AgScBa2O4 (space group P4/mmm) / DFT-LDA / average volume per atom: 16.9 Å³/atom
ordered GaSb0.2As0.8 (space group I-4m2) / GFN1-xTB (tight binding) / average volume per atom: 25.1 Å³/atom
Zr4PbGe (space group Imma) / DFT-LDA / average volume per atom: 20.7 Å³/atom
Ti2PdPtZn2In2 (space group P-4m2) / MS-PBEl / average volume per atom: 16.4 Å³/atom